Task: estimate the r²SCAN result for the (100) surface of SrCo2Ga2 [P4/nmm] (8.3 Å film) (remark: doubtful).
Answer: density of states within about 0.2 eV of the Fermi level 0.629 states/eV per atom, spin polarisation near the Fermi level -3.84 % and largest spin moment on one atom 1.738 μB